Calculated properties

According to r2SCAN ΔSCF on r2SCAN+rVV10 geometries, a surface Si atom (bonded to 2 Si and 4 Ti, and to Si of the adsorbate; 0.2 Å below the adsorbate-free surface's top heavy atom) beside intact adsorbed SiH2(NHtBu)2 on pristine (001) facet of C54-type TiSi2 (coverage 0.64 per nm²) (remark: its lab check passed, but had no case like this; the thin slab distorts; the surface is metastable, as it has a lower form; at best metastable, as a reacted form is lower) has an EB(Si 2p3/2) (EF = 0, calibrated to one experimental line) of 98.89 eV, a ΔBE(Si 2p3/2) vs. the substrate peak of -0.08 eV, a Si 2p3/2 core-level shift excluding final-state screening, relative to the same line of the substrate of -0.01 eV and a final-state contribution to the Si 2p3/2 core-level shift relative to the substrate peak of -0.07 eV.

According to r2SCAN ΔSCF on r2SCAN+rVV10 geometries, a surface Si atom (bonded to 3 Si, and to Cl of the adsorbate; 0.3 Å below the adsorbate-free surface's top heavy atom) beside the adsorbed product of the step SiCl3* → SiCl2* + Cl* (earlier: Si2Cl6 dissociates at its bond to SiCl3; SiCl3 = trichlorosilyl) on bare Si(100) p(2×2) surface with tilted dimers (coverage 0.85 per nm²) (remark: its lab check passed, but had no case like this; the product may have lower forms) has an EB(Si 2p3/2) (adsorbate-free surface E_vac = 0, calibrated to one experimental line) of 105.12 eV, a ΔBE(Si 2p3/2) vs. the substrate peak of 0.88 eV, a Si 2p3/2 core-level shift excluding final-state screening, relative to the same line of the substrate of 0.67 eV and a final-state contribution to the Si 2p3/2 core-level shift relative to the substrate peak of 0.21 eV.

At the HSE06 ΔSCF on r2SCAN+rVV10 geometries level, a Si atom (in ClH3NSi; bonded to H, N and Cl, and to O of the surface) of the adsorbed product of the step O-SiHCl2* + NH3 → O-SiHCl(NH2)* + HCl (earlier: SiHCl3 binds at O-H and loses Cl as HCl) on α-cristobalite SiO2 (101) with silanol number αOH = 4.9 nm⁻² (single silanols) (coverage 0.61 per nm²) (remark: its lab check passed, but had no case like this; the product may have lower forms) shows an EB(Si 2p3/2) (adsorbate-free surface E_vac = 0, calibrated to one experimental line) of 108.50 eV and a ΔBE(Si 2p3/2) vs. the substrate peak of -0.19 eV.

According to RPBE ΔSCF on r2SCAN+rVV10 geometries, a Si atom (in H6NSi3; bonded to 2 H and N, and to 3 Pd of the surface; one of 3 alike) of reacted trisilylamine (split into H6NSi3 (on Pd) and 3 × H (on Pd)) on bare Pd(111) (coverage 0.95 per nm²) (remark: its lab check passed, but had no case like this; other products may be lower) has an EB(Si 2p3/2) (EF = 0, calibrated to one experimental line) of 100.18 eV.

According to PBEsol ΔSCF on r2SCAN+rVV10 geometries, a surface Si atom (bonded to 3 N, and to O of the adsorbate; 0.2 Å below the adsorbate-free surface's top heavy atom) beside intact adsorbed N2O on bare β-Si3N4(0001) (coverage 0.67 per nm²) (remark: its lab check passed, but had no case like this; the surface is metastable, as it has a lower form) has an EB(Si 2p3/2) (adsorbate-free surface E_vac = 0, calibrated to one experimental line) of 108.04 eV and a ΔBE(Si 2p3/2) vs. the substrate peak of 1.31 eV.

According to r2SCAN ΔSCF on r2SCAN+rVV10 geometries, a Si atom (bonded to 3 H and Si, and to O and Hf of the surface) of intact adsorbed Si2H6 on clean monoclinic HfO2(001) surface (coverage 0.95 per nm²) (remark: its lab check passed, but had no case like this; the surface is metastable, as it has a lower form; at best metastable, as a reacted form is lower; a bond of the surface opens) has an EB(Si 2p3/2) (adsorbate-free surface E_vac = 0, calibrated to one experimental line) of 106.91 eV.

According to r2SCAN ΔSCF on r2SCAN+rVV10 geometries, a Si atom (in F3Si; bonded to 3 F, and to Ge of the surface) of reacted SiF4 (split into F3Si (on Ge) and F (on Si)) on bare Si0.5Ge0.5(100) slab with surface dimers buckled in a p(2 × 2) pattern (coverage 0.82 per nm²) (remark: its lab check passed, but had no case like this; one random arrangement of the alloy; other products may be lower) has an EB(Si 2p3/2) (adsorbate-free surface E_vac = 0, calibrated to one experimental line) of 107.84 eV, a ΔBE(Si 2p3/2) vs. the substrate peak of 3.63 eV, a Si 2p3/2 core-level shift excluding final-state screening, relative to the same line of the substrate of 1.82 eV and a final-state contribution to the Si 2p3/2 core-level shift relative to the substrate peak of 1.81 eV.

According to PBEsol ΔSCF on r2SCAN+rVV10 geometries, a Si atom (in SiH3; bonded to 3 H, and to O of the surface) of reacted SiH4 (split into SiH3 (on O) and H (on Zn)) on bare (10-10) facet of hexagonal wurtzite ZnO (coverage 0.75 per nm²) (remark: its lab check passed, but had no case like this; other products may be lower) has an EB(Si 2p3/2) (adsorbate-free surface E_vac = 0, calibrated to one experimental line) of 106.57 eV.